initially clean bixbyite In$_{2}$O$_{3}$(111) after adsorption of 6.8 HBr/nm², 1.78 nm² surface cell by r2SCAN+rVV10 (remark: a rebuilt layer, which a real surface needn't reach; from a provisional projection) => mean H-O ICOHP (added H bonded to 1 O) -9.00 eV, mean H-O bond order ICOBI (added H bonded to 1 O) 0.74
initially clean, siloxane-terminated α-quartz SiO$_{2}$(0001) surface after adsorption of 7.0 HCl molecules per nm², 1.44 nm² surface cell by r2SCAN+rVV10 (remark: a rebuilt layer, which a real surface needn't reach; from a provisional projection) => mean H-O ICOHP (added H bonded to 1 O) -9.11 eV, mean H-O bond order ICOBI (added H bonded to 1 O) 0.75
initially bare a-HfO$_{2}$ with 7.5 HF adsorbed per nm², 1.20 nm² surface cell by r2SCAN+rVV10 (remark: a rebuilt layer, which a real surface needn't reach; from a provisional projection; one patch of a glass that a learned potential made) => mean H-O ICOHP (added H bonded to 1 O) -9.15 eV, mean H-O bond order ICOBI (added H bonded to 1 O) 0.74
initially bare monoclinic ZrO$_{2}$ ($\bar{1}$11) surface at a HBr coverage of 1.5 nm⁻², 1.33 nm² surface cell by r2SCAN+rVV10 (remark: from a provisional projection) => mean H-O ICOHP (added H bonded to 1 O) -9.22 eV, mean H-O bond order ICOBI (added H bonded to 1 O) 0.78
hydroxylated anatase TiO$_{2}$(001) with 4.7 terminal OH/nm² after adsorption of 3.1 HF/nm², 1.28 nm² surface cell by r2SCAN+rVV10 (remark: from a provisional projection) => mean H-O ICOHP (added H bonded to 1 O) -9.25 eV, mean H-O bond order ICOBI (added H bonded to 1 O) 0.77
initially clean wurtzite ZnO(10$\bar{1}$0) surface after adsorption of 8.9 HCl molecules per nm², 1.34 nm² surface cell by r2SCAN+rVV10 (remark: a rebuilt layer, which a real surface needn't reach; from a provisional projection) => mean H-O ICOHP (added H bonded to 1 O) -9.25 eV, mean H-O bond order ICOBI (added H bonded to 1 O) 0.75